DFT results

β-Si3N4(0001) with 6.0 F and 6.0 NH per nm², etch step (*N)SiF3 + *Si-F → *N-*Si + SiF4(g), where the two that stay were already bonded before the step (SiF4 leaving, with a neighbour's F; once the site has reacted with 2 HF), 1.50 nm² cell; r2SCAN+rVV10; zero-point contribution to ΔE_rxn to the separated products: -0.05 eV